Calculated properties

## α-quartz SiO2 in P3221, C on O's site next to Ga on Si's site, charge 0, spin 1/2, about C1 symmetry, nucleus: Si with 3 O at 1.61 to 1.62 Å and 1 C at 1.83 Å, 1.83 Å from the atom with the most spin
PBEsol on HSE06 geometries results
remark: the isotropic part lacks core polarization
²⁹Si Fermi contact term: 37.7 MHz
²⁹Si anisotropic HFCC A_aniso (A∥ = A_iso + 2A_aniso): -3.34 MHz

## beta-Si3N4 in P63/m, Ge on Si's site, charge -1, spin 1/2, about Cs symmetry, nucleus: Si with 4 N at 1.70 to 1.75 Å, 3.15 Å from the atom with the most spin
DD-PBE0 on HSE06 geometries results
remark: this charge is never the stable one; the isotropic part lacks core polarization
²⁹Si Fermi contact term: -20.5 MHz
²⁹Si anisotropic HFCC A_aniso (A∥ = A_iso + 2A_aniso): -1.12 MHz